Nb [Im-3m] by PBEsol → electronic density of states near the Fermi level (within about 0.2 eV) 1.475 states/eV per atom, mean Fermi velocity ⟨vF⟩ 5.752 10⁵ m/s, melting temperature 2639 K [observed: melting point 2467 °C (bcc, polycrystal, 99.97 wt%, recrystallized)]
AlB2-type erbium disilicide, ε_biax = -3% in the (0001) plane by LDA (remark: doubtful) → electronic density of states near the Fermi level (within about 0.2 eV) 2.644 states/eV per atom, mean Fermi velocity ⟨vF⟩ 0.973 10⁵ m/s